Simulation summary

Fe on the vanadium site in VP2O7 [C2/c, no. 15] (1-in-4 replacement) was studied in HSE06 (remark: doubtful), where its calculated widest band gap in the vicinity of the Fermi level equals 1.724 eV.

The (100) surface of BeZnSn2As4 [I-4] (5.7 Å film) was studied in HISS+SOC, where its VBM depth below vacuum equals 5.04 eV.